{"compound": "KLaPdO3", "space_group": "C2/m", "system": "-1.6% biaxial strain in the (010) plane", "method": "DFT (PBE)", "remark": "doubtful: the gap is so narrow that the bands may be inverted", "conduction-band effective mass [m₀]": 0.45}